hydroxylated α-cristobalite SiO2(101) (single silanols, 4.9 OH/nm²), loss peak (mostly the O-H stretch of hydrogen-bonded OH bonded to Si) in the infrared difference spectrum (after less before, reacting groups only, field normal to the surface, 20 cm-1 line width) of the step O-Hf(OMe)3* + H2S → O-Hf(OMe)2(SH)* + MeOH (earlier: Hf(OMe)4 monomer binds at O-H and loses OMe as MeOH), simulation cell of 1.6 nm²
functional: r2SCAN+rVV10
remark: not checked against measurements; the product may have lower forms
IR band strength lost per cell, taken as that of one line with the same peak amplitude: 260 km/mol